* HfFeRhAl (F-43m): r²SCAN B/G 1.52, longitudinal sound velocity 5.61 km s⁻¹, transverse speed of sound 3.32 km s⁻¹, average sound velocity 3.68 km s⁻¹, T_Debye 450 K, minimum lattice thermal conductivity κ_min 1.2 W/m-K
* Ba₃ScMo₂O₉ (Cm): r²SCAN+U B/G 1.65, longitudinal sound velocity 6.67 km s⁻¹, transverse speed of sound 3.86 km s⁻¹, average sound velocity 4.28 km s⁻¹, T_Debye 533 K, minimum lattice thermal conductivity κ_min 1.4 W/m-K
* CaCl2-type CaBr₂ (Pnnm): r²SCAN+rVV10 B/G 2.19, longitudinal sound velocity 3.46 km s⁻¹, transverse speed of sound 1.85 km s⁻¹, average sound velocity 2.06 km s⁻¹, T_Debye 193 K, minimum lattice thermal conductivity κ_min 0.39 W/m-K
* BaAg₂Au₂ (I4/mmm): r²SCAN (remark: metallic, and in good metals electrons carry most of the heat) B/G 4.33, longitudinal sound velocity 2.86 km s⁻¹, transverse speed of sound 1.20 km s⁻¹, average sound velocity 1.36 km s⁻¹, T_Debye 140 K, minimum lattice thermal conductivity κ_min 0.35 W/m-K